First-principles data

At the PBE level, Pb2BiNbO6 [Amm2] (+2% uniaxial strain along [001]) shows an E_strain of 0.033 meV per atom and a uniaxial stress σ (positive in tension) of 0.267 GPa.